| formula | space group | method | formation energy [eV per atom] |
|---|---|---|---|
| EuHg$_{2}$In | Fm-3m | r²SCAN | -0.50 |
| NbPd$_{9}$Au$_{2}$ | P4/mmm | r²SCAN | -0.23 |
| LaPdF6 | P-1 | r²SCAN | -2.92 |
| MgCo$_{5}$MnO$_{12}$ | P1 | r2SCAN+U+rVV10 | -1.29 |